crystal & space group & system & functional & remark & result \\
\hline
amorphous oxide with a metal composition of In:Ga:Zn = 3:1:1 & - & O atom (neighbours Ga at 1.90 Å (which has 4 O), In at 2.15 Å (5 O), In at 2.32 Å (6 O), In at 2.32 Å (6 O); 2.04 Å from the defect) at an O vacancy (charge +2; the missing O was bonded to 2 In and 1 Ga; nearest metals Ga at 1.8 Å, In at 2.0 Å, In at 2.5 Å, In at 3.4 Å and Zn at 3.5 Å) & r2SCAN ΔSCF & not checked against measurements; a learned potential made the glass; includes a lasting rearrangement of the glass; without the cell's charged background, about 0.2 eV higher per unit of positive charge & core-level O 1s binding-energy shift (relative to its element's mean in the defect-free film) 0.68 eV \\
amorphous form of In$_{2}$O$_{3}$ & - & O atom (of a hydroxyl; neighbours In at 2.24 Å (which has 5 O), In at 2.33 Å (6 O), In at 2.34 Å (6 O); H at 0.971 Å; 0.97 Å from the defect) at interstitial H (charge -1; as a hydroxyl; nearest metals In at 2.5 Å, In at 2.6 Å, In at 2.6 Å, In at 2.7 Å and In at 3.0 Å) & r2SCAN ΔSCF & a learned potential made the glass; it may ionize in a larger cell; metals trap two of the electrons, and in HSE06 such forms are almost never as stable as charge +1; includes a lasting rearrangement of the glass; without the cell's charged background, about 0.2 eV higher per unit of positive charge & core-level O 1s binding-energy shift (relative to its element's mean in the defect-free film) 1.63 eV \\
amorphous oxide with a metal composition of In:Ga:Zn = 4:2:3 & - & O atom (neighbours Zn at 1.96 Å (which has 3 O), Zn at 2.00 Å (4 O), In at 2.16 Å (5 O), In at 2.20 Å (4 O); 2.58 Å from the defect) at an O vacancy (charge 0; the missing O was bonded to 2 In and 1 Zn; nearest metals In at 1.8 Å, Zn at 2.0 Å, In at 2.1 Å, In at 3.5 Å and Ga at 3.5 Å) & LAK ΔSCF on r2SCAN geometries & not checked against measurements; a learned potential made the glass & core-level O 1s binding-energy shift (relative to its element's mean in the defect-free film) 0.21 eV \\
α-Al$_{2}$O$_{3}$ & R$\bar{3}$c & yttrium–oxygen defect pair (Y$_{Al}$–O$_{i}$), charge 0, atom: O with 1 O at 1.43 Å, 1 Al at 1.72 Å and 1 Y at 2.36 Å, part of the defect & HSE06 ΔSCF on r2SCAN geometries & such values missed their lab check & core-level O 1s binding-energy shift (relative to the perfect crystal) 1.38 eV \\